[HSE06 (partly with r²SCAN force constants) + T-matrix and Boltzmann transport] zincblende Ge0.5Si0.5, Be(Ge) center, ordered approximant, net defect charge -2 e, 1×10²⁶ defects/m³, e-ph scattering omitted (remark: the same calculation in r2SCAN missed its lab check on dopants that give free carriers; from a small supercell, whose images affect the defect strongly; the real, disordered material conducts heat much less well): relative lowering of the 300 K lattice thermal conductivity = 38 %, additional thermal resistivity at 300 K = 4.7 m K/kW
[PBEsol (partly with r²SCAN force constants) + T-matrix and Boltzmann transport] zincblende gallium(III) phosphide (space group F-43m), Si(i) center, 1×10²⁰ cm⁻³ of defects in the +2 charge state, neglecting phonon-carrier scattering (remark: the same calculation in r2SCAN missed its lab check on dopants that give free carriers; the defect's scattering is probably a little low; from a small supercell, whose images affect the defect strongly): relative lowering of the 300 K lattice thermal conductivity = 49 %, additional thermal resistivity at 300 K = 10 m K/kW
[HSE06 (partly with r²SCAN force constants) + T-matrix and Boltzmann transport] zinc-blende InAs (space group F-43m), Zn on In's site, charge -1, no free-carrier scattering, 1e20 defects/cm³ (remark: the same calculation in r2SCAN missed its lab check on dopants that give free carriers; the defect's scattering is probably a little low; the change in the bonds probably reaches beyond the atoms calculated): relative lowering of the 300 K lattice thermal conductivity = 14 %, additional thermal resistivity at 300 K = 6.0 m K/kW
[r²SCAN + T-matrix and Boltzmann transport] alpha-gallia, Ta(Ga) center, charge state +2, free-carrier scattering neglected, defect concentration 1 × 10²⁰ cm⁻³, directionally averaged (remark: this method missed its lab check on dopants that give free carriers; the defect's scattering is probably a little low): relative lowering of the 300 K lattice thermal conductivity = 20 %, additional thermal resistivity at 300 K = 15 m K/kW
[r²SCAN + T-matrix and Boltzmann transport] diamond cubic silicon, H(i) center, 1×10²⁰ cm⁻³ of defects in the +1 charge state, neglecting phonon-carrier scattering (remark: this method missed its lab check on dopants that give free carriers; rough, as an atom is too loosely held to be harmonic): relative lowering of the 300 K lattice thermal conductivity = 24 %, additional thermal resistivity at 300 K = 1.9 m K/kW
[PBEsol (partly with r²SCAN force constants) + T-matrix and Boltzmann transport] α-gallium(III) nitride, Sn(Ga) center, charge state +1, free-carrier scattering neglected, defect concentration 1 × 10²⁰ cm⁻³, directionally averaged (remark: the same calculation in r2SCAN missed its lab check on dopants that give free carriers; the defect's scattering is probably a little low): relative lowering of the 300 K lattice thermal conductivity = 32 %, additional thermal resistivity at 300 K = 2.1 m K/kW
[r²SCAN + T-matrix and Boltzmann transport] zinc-blende GaAs (space group F-43m), Mn on Ga's site, charge -1, 5 unpaired electrons, no free-carrier scattering, 1e20 defects/cm³ (remark: this method missed its lab check on dopants that give free carriers; the defect's scattering is probably a little low; leaves out scattering by the defect's spin or reorientation): relative lowering of the 300 K lattice thermal conductivity = 26 %, additional thermal resistivity at 300 K = 8.1 m K/kW
[r²SCAN + T-matrix and Boltzmann transport] 4H-silicon carbide, Fe(i) center, direction-averaged, 4H stacking, 1 × 10²⁰ uncharged defects per cm³, 2 unpaired e⁻ per defect (remark: this method missed its lab check; leaves out scattering by the defect's spin or reorientation; rough, as an atom is too loosely held to be harmonic): relative lowering of the 300 K lattice thermal conductivity = 66 %, additional thermal resistivity at 300 K = 4.5 m K/kW
[HSE06 (partly with r²SCAN force constants) + T-matrix and Boltzmann transport] zincblende boron phosphide (space group F-43m), S(P) center, 1×10²⁰ cm⁻³ of defects in the +1 charge state, neglecting phonon-carrier scattering (remark: the same calculation in r2SCAN missed its lab check on dopants that give free carriers): relative lowering of the 300 K lattice thermal conductivity = 4.6 %, additional thermal resistivity at 300 K = 0.091 m K/kW
[r²SCAN + T-matrix and Boltzmann transport] zinc-blende InP (space group F-43m), H on P's site, charge +2, H relaxed off the site, no free-carrier scattering, 1e20 defects/cm³ (remark: this method missed its lab check on dopants that give free carriers; the defect's scattering is probably a little low): relative lowering of the 300 K lattice thermal conductivity = 76 %, additional thermal resistivity at 300 K = 50 m K/kW
[PBEsol (partly with r²SCAN force constants) + T-matrix and Boltzmann transport] periclase (magnesia), C(Mg) center, q = -2, spin moment 2 μB, C relaxed off-site into an interstitial-vacancy-like configuration, defect density 1e20 cm⁻³, without phonon-carrier scattering (remark: the same calculation in r2SCAN missed its lab check on dopants that give free carriers; the defect's scattering is probably a little low; leaves out scattering by the defect's spin or reorientation): relative lowering of the 300 K lattice thermal conductivity = 42 %, additional thermal resistivity at 300 K = 13 m K/kW
[r²SCAN + T-matrix and Boltzmann transport] beta-silicon nitride, O(i) center, direction-averaged, at a neutral defect density of 1e20 cm^-3 (remark: this method missed its lab check; this method makes the pure crystal's conductivity far too high; a defect's relative effect may be much too large): relative lowering of the 300 K lattice thermal conductivity = 34 %
[PBEsol (partly with r²SCAN force constants) + T-matrix and Boltzmann transport] boron nitride (BN) (space group F-43m), As(B) center, neutral point defects, number density 1·10²⁰ cm⁻³ (remark: the same calculation in r2SCAN missed its lab check; from a small supercell, whose images affect the defect strongly): relative lowering of the 300 K lattice thermal conductivity = 69 %, additional thermal resistivity at 300 K = 2.6 m K/kW
[r²SCAN + T-matrix and Boltzmann transport] bixbyite indium sesquioxide (space group Ia-3), Nb(In) center, 1 × 10²⁰ cm⁻³ defects in the +2 charge state on C2 indium sites, excluding phonon scattering by free carriers (remark: this method missed its lab check on dopants that give free carriers; the defect's scattering is probably a little low): relative lowering of the 300 K lattice thermal conductivity = 8.1 %, additional thermal resistivity at 300 K = 6.6 m K/kW
[HSE06 (partly with r²SCAN force constants) + T-matrix and Boltzmann transport] indium gallium zinc oxide (ZnInGaO4) (space group R3m), Fe(i) center, ordered cell, q = +3, 5 unpaired spins, no phonon-electron scattering, n_def = 1e20 cm⁻³, isotropic average (remark: the same calculation in r2SCAN missed its lab check on dopants that give free carriers; the defect's scattering is probably a little low; leaves out scattering by the defect's spin or reorientation; the real, disordered material conducts heat much less well; probably a little high, from the phonon mesh): relative lowering of the 300 K lattice thermal conductivity = 36 %, additional thermal resistivity at 300 K = 22 m K/kW
[HSE06 (partly with r²SCAN force constants) + T-matrix and Boltzmann transport] wurtzite zinc(II) oxide, F(O) center, charge state +1, free-carrier scattering neglected, defect concentration 1 × 10²⁰ cm⁻³, directionally averaged (remark: the same calculation in r2SCAN missed its lab check on dopants that give free carriers; the defect's scattering is probably a little low): relative lowering of the 300 K lattice thermal conductivity = 17 %, additional thermal resistivity at 300 K = 3.9 m K/kW
[HSE06 (partly with r²SCAN force constants) + T-matrix and Boltzmann transport] monoclinic hafnium dioxide, Si(Hf) center, charge state -2, free-carrier scattering neglected, defect concentration 1 × 10²⁰ cm⁻³, directionally averaged (remark: the same calculation in r2SCAN missed its lab check on dopants that give free carriers; the defect's scattering is probably a little low; the host's anharmonic force constants fit less well than usual): relative lowering of the 300 K lattice thermal conductivity = 18 %, additional thermal resistivity at 300 K = 17 m K/kW
[HSE06 (partly with r²SCAN force constants) + T-matrix and Boltzmann transport] zincblende aluminium phosphide, Mo(Al) center, defect density 1e20 cm-3, +1 charge state, 2 unpaired spins, electron-phonon scattering not included (remark: the same calculation in r2SCAN missed its lab check on dopants that give free carriers; the defect's scattering is probably a little low; leaves out scattering by the defect's spin or reorientation): relative lowering of the 300 K lattice thermal conductivity = 55 %, additional thermal resistivity at 300 K = 12 m K/kW
[PBEsol (partly with r²SCAN force constants) + T-matrix and Boltzmann transport] diamond-cubic Ge (space group Fd-3m), As on Ge's site, charge +1, no free-carrier scattering, 1e20 defects/cm³ (remark: the same calculation in r2SCAN missed its lab check on dopants that give free carriers; the host's gap nearly or wholly closes in this functional): relative lowering of the 300 K lattice thermal conductivity = 3.8 %, additional thermal resistivity at 300 K = 0.80 m K/kW
[r²SCAN + T-matrix and Boltzmann transport] zincblende aluminum antimonide, As(Sb) center, neutral point defects, number density 1·10²⁰ cm⁻³ (remark: this method missed its lab check): relative lowering of the 300 K lattice thermal conductivity = 39 %, additional thermal resistivity at 300 K = 10 m K/kW
[PBEsol (partly with r²SCAN force constants) + T-matrix and Boltzmann transport] alpha-Al2O3 (space group R-3c), Nb on Al's site, charge +2, no free-carrier scattering, 1e20 defects/cm³, averaged over directions (remark: the same calculation in r2SCAN missed its lab check on dopants that give free carriers; the defect's scattering is probably a little low; may not be converged in the phonon mesh): relative lowering of the 300 K lattice thermal conductivity = 28 %, additional thermal resistivity at 300 K = 11 m K/kW
[r²SCAN + T-matrix and Boltzmann transport] zinc-blende AlAs (space group F-43m), Co on Al's site, charge -1, 3 unpaired electrons, no free-carrier scattering, 1e20 defects/cm³ (remark: this method missed its lab check on dopants that give free carriers; the defect's scattering is probably a little low; leaves out scattering by the defect's spin or reorientation): relative lowering of the 300 K lattice thermal conductivity = 40 %, additional thermal resistivity at 300 K = 6.6 m K/kW
[HSE06 (partly with r²SCAN force constants) + T-matrix and Boltzmann transport] cubic diamond (carbon), H(C) center, neutral, off-center H, 1 unpaired electron, defect concentration 1×10²⁰ cm⁻³ (remark: the same calculation in r2SCAN missed its lab check; leaves out scattering by the defect's spin or reorientation; from a small supercell, whose images affect the defect strongly): relative lowering of the 300 K lattice thermal conductivity = 71 %, additional thermal resistivity at 300 K = 0.92 m K/kW
[HSE06 (partly with r²SCAN force constants) + T-matrix and Boltzmann transport] 2H-aluminum nitride, Co(Al) center, 1 × 10^20 defects per cm^3, each with charge -1 and 3 unpaired electrons, no scattering by free carriers, mean over crystal directions (remark: the same calculation in r2SCAN missed its lab check on dopants that give free carriers; the defect's scattering is probably a little low; leaves out scattering by the defect's spin or reorientation): relative lowering of the 300 K lattice thermal conductivity = 50 %, additional thermal resistivity at 300 K = 2.9 m K/kW
[HSE06 (partly with r²SCAN force constants) + T-matrix and Boltzmann transport] rutile germanium oxide (space group P42/mnm), As(Ge) center, charge state +1, free-carrier scattering neglected, defect concentration 1 × 10²⁰ cm⁻³, directionally averaged (remark: the same calculation in r2SCAN missed its lab check on dopants that give free carriers; the defect's scattering is probably a little low; the change in the bonds probably reaches beyond the atoms calculated): relative lowering of the 300 K lattice thermal conductivity = 3.6 %, additional thermal resistivity at 300 K = 0.72 m K/kW
[HSE06 (partly with r²SCAN force constants) + T-matrix and Boltzmann transport] cassiterite (stannic oxide), Zn(Sn) center, charge state -2, free-carrier scattering neglected, defect concentration 1 × 10²⁰ cm⁻³, directionally averaged (remark: the same calculation in r2SCAN missed its lab check on dopants that give free carriers; the defect's scattering is probably a little low; the change in the bonds probably reaches beyond the atoms calculated): relative lowering of the 300 K lattice thermal conductivity = 16 %, additional thermal resistivity at 300 K = 4.1 m K/kW
[r²SCAN + T-matrix and Boltzmann transport] zincblende boron arsenide, F(As) center, q = -1, S = 1/2, F relaxed off-site, no electron-phonon scattering, defect density 1e20 cm⁻³ (remark: this method missed its lab check on dopants that give free carriers; leaves out scattering by the defect's spin or reorientation): relative lowering of the 300 K lattice thermal conductivity = 93 %, additional thermal resistivity at 300 K = 8.8 m K/kW